First-principles data

- Ce (Cmcm): r²SCAN reflectivity at 450 nm 66 %, reflectivity at 550 nm 69 %, reflectivity at 633 nm 69 %, reflectivity at 650 nm 69 %
- Al4NiSr (Pmma): r²SCAN reflectivity at 450 nm 61 %, reflectivity at 550 nm 58 %, reflectivity at 633 nm 58 %, reflectivity at 650 nm 58 %
- Ru5MgSi4 (P4/mmm): r²SCAN reflectivity at 450 nm 40 %, reflectivity at 550 nm 37 %, reflectivity at 633 nm 37 %, reflectivity at 650 nm 39 %
- Ir2Ru (Immm): r²SCAN reflectivity at 450 nm 75 %, reflectivity at 550 nm 75 %, reflectivity at 633 nm 76 %, reflectivity at 650 nm 76 %
- NiErB4 (I4/mmm): r²SCAN reflectivity at 450 nm 43 %, reflectivity at 550 nm 49 %, reflectivity at 633 nm 51 %, reflectivity at 650 nm 51 %
- CuPt3Y4 (Pm): r²SCAN reflectivity at 450 nm 45 %, reflectivity at 550 nm 43 %, reflectivity at 633 nm 49 %, reflectivity at 650 nm 51 %
- AuRh5Ti2 (Pbam): r²SCAN reflectivity at 450 nm 70 %, reflectivity at 550 nm 63 %, reflectivity at 633 nm 64 %, reflectivity at 650 nm 65 %
- Pd8NbTi2 (C2/m): r²SCAN reflectivity at 450 nm 56 %, reflectivity at 550 nm 56 %, reflectivity at 633 nm 57 %, reflectivity at 650 nm 56 %
- Au6SrGe3 (R3): r²SCAN reflectivity at 450 nm 59 %, reflectivity at 550 nm 60 %, reflectivity at 633 nm 57 %, reflectivity at 650 nm 56 %
- PtMgSr (P4/nmm): r²SCAN reflectivity at 450 nm 36 %, reflectivity at 550 nm 62 %, reflectivity at 633 nm 69 %, reflectivity at 650 nm 69 %
- YCuAu4Zn2 (R-3m): r²SCAN reflectivity at 450 nm 65 %, reflectivity at 550 nm 68 %, reflectivity at 633 nm 78 %, reflectivity at 650 nm 78 %
- AlHf4C3 (P6_3/mmc): r²SCAN reflectivity at 450 nm 42 %, reflectivity at 550 nm 51 %, reflectivity at 633 nm 50 %, reflectivity at 650 nm 49 %
- BaAu2BiP (P21/m): r2SCAN+rVV10 reflectivity at 450 nm 46 %, reflectivity at 550 nm 47 %, reflectivity at 633 nm 42 %, reflectivity at 650 nm 41 %
- LaTh3N4 (Cmmm): r²SCAN reflectivity at 450 nm 10 %, reflectivity at 550 nm 18 %, reflectivity at 633 nm 59 %, reflectivity at 650 nm 65 %
- GaNi9As2 (P4/mmm): r²SCAN reflectivity at 450 nm 55 %, reflectivity at 550 nm 67 %, reflectivity at 633 nm 72 %, reflectivity at 650 nm 72 %
- SrAu5Al2 (Immm): r²SCAN reflectivity at 450 nm 70 %, reflectivity at 550 nm 74 %, reflectivity at 633 nm 74 %, reflectivity at 650 nm 74 %
- SnPd5 (C2/m): r²SCAN reflectivity at 450 nm 57 %, reflectivity at 550 nm 62 %, reflectivity at 633 nm 64 %, reflectivity at 650 nm 64 %
- MnTa3 (P4/mmm): r²SCAN reflectivity at 450 nm 54 %, reflectivity at 550 nm 55 %, reflectivity at 633 nm 57 %, reflectivity at 650 nm 58 %
- In3Pt2Ba2 (C2/m): r²SCAN reflectivity at 450 nm 45 %, reflectivity at 550 nm 52 %, reflectivity at 633 nm 57 %, reflectivity at 650 nm 57 %
- Heusler AlHfPd2: r²SCAN reflectivity at 450 nm 37 %, reflectivity at 550 nm 32 %, reflectivity at 633 nm 51 %, reflectivity at 650 nm 56 %
- SrMg4Ga4 (P42/nmc): r²SCAN reflectivity at 450 nm 67 %, reflectivity at 550 nm 68 %, reflectivity at 633 nm 67 %, reflectivity at 650 nm 66 %
- In12PdLa3 (P4/mmm): r²SCAN reflectivity at 450 nm 65 %, reflectivity at 550 nm 70 %, reflectivity at 633 nm 73 %, reflectivity at 650 nm 73 %
- BaPt5Ga2 (Immm): r²SCAN reflectivity at 450 nm 60 %, reflectivity at 550 nm 59 %, reflectivity at 633 nm 59 %, reflectivity at 650 nm 59 %
- Sc2MgHfAs4 (P2/m): r²SCAN reflectivity at 450 nm 40 %, reflectivity at 550 nm 46 %, reflectivity at 633 nm 45 %, reflectivity at 650 nm 44 %
- In3Cu8Mg (R3m): r²SCAN reflectivity at 450 nm 68 %, reflectivity at 550 nm 72 %, reflectivity at 633 nm 72 %, reflectivity at 650 nm 71 %
- SnPd3La4 (Pmm2): r²SCAN reflectivity at 450 nm 44 %, reflectivity at 550 nm 49 %, reflectivity at 633 nm 50 %, reflectivity at 650 nm 52 %
- Zr2Ti3Ir (R-3m): r²SCAN reflectivity at 450 nm 53 %, reflectivity at 550 nm 59 %, reflectivity at 633 nm 58 %, reflectivity at 650 nm 58 %
- ZnSc6Sb2 (P-62m): r²SCAN reflectivity at 450 nm 35 %, reflectivity at 550 nm 41 %, reflectivity at 633 nm 46 %, reflectivity at 650 nm 47 %
- Au2PtCa4 (R-3m): r²SCAN reflectivity at 450 nm 41 %, reflectivity at 550 nm 58 %, reflectivity at 633 nm 70 %, reflectivity at 650 nm 71 %
- ZnPt2Pd4 (C2/m): r²SCAN reflectivity at 450 nm 65 %, reflectivity at 550 nm 70 %, reflectivity at 633 nm 73 %, reflectivity at 650 nm 74 %
- YPt5Ge2 (Immm): r²SCAN reflectivity at 450 nm 51 %, reflectivity at 550 nm 54 %, reflectivity at 633 nm 56 %, reflectivity at 650 nm 56 %
- La6GeAs3P2 (C2/m): r2SCAN+rVV10 reflectivity at 450 nm 28 %, reflectivity at 550 nm 30 %, reflectivity at 633 nm 31 %, reflectivity at 650 nm 31 %